We ran PET-OMat-S (machine-learned potential) on WMg6 [Fm-3m] and found that its mean atomic volume is 21.8 A^3/atom.